Calculated properties

## V6SnGe in Pm-3, Sb substituting for Sn, 1 in 4
r2SCAN meta-GGA results
unit-cell parameter a: 4.836 Å
average of the 12 shortest interatomic distances from the doping site: 2.723 Å
volume change per atom: -0.174 %

## La₃BiSe₂ in #164
r2SCAN+D3(BJ)-ATM results
cell volume per atom: 30.8 Å3/atom

## Sc₄PdCu₂Ga in #166, (101̄0) facet, film 6.6 angstroms in thickness
GGA-PBEsol results
surface energy γ: 1.58 J/m2

## Mn5Si in P-62m, neutral Si-on-Mn antisite (next to 10 Mn and 2 Si), 36-atom cell, Mn-rich
DFT-LDA results
remark: doubtful: it includes the strain energy of another functional's geometry
formation energy E_f: 0.23 eV

## BaAu2O2 in I41/amd
HSEsol results
theoretical largest energy gap near the Fermi level: 2.396 eV
theoretical energy gap between occupied and unoccupied states: 2.396 eV

## La2Pt4GeSi3 in P-4m2, neutral N interstitial, 30-atom cell
HSE06 hybrid DFT results
mean density of states in a window of roughly ±0.4 eV centred on EF: 0.320 states/eV per atom

## Sr6Au9Ag3Al10Cd2 in P2, far pair
HISS results
mean density of states in a window of roughly ±0.4 eV centred on EF: 0.379 states/eV per atom

## Y₇ScO₁₂ in #6
LAK results
remark: doubtful: it includes the strain energy of another functional's geometry
heat of formation: -3.78 eV per atom